- ZnSnO₃ (amorphous), reaction Sn-O + H2 → Sn-H + H-O of one molecule with one Sn-O bond, lowest identified by screening such bonds: r²SCAN+rVV10 (remark: barely checked against measurements; a learned potential made the glass; probably about 0.2 eV too low, to judge by coupled cluster on molecules; the search is unsure in glasses with a metal; reducing the cations instead may be far more favourable; the molecule may have easier ways to react; the attacked bond doesn't fully break; the energy may include a settling of the glass; a higher saddle may lie on the way) transition-state energy relative to the gas-phase molecule and pristine glass 1.11 eV
- amorphous As2Se3, reaction Se-Se + H2O → Se-OH + H-Se of one molecule with one Se-Se bond, lowest found in a search over such bonds: r²SCAN on r²SCAN+rVV10 geometries (remark: barely checked against measurements; a learned potential made the glass; probably about 0.2 eV too low, to judge by coupled cluster on molecules) transition-state energy relative to the gas-phase molecule and pristine glass 1.34 eV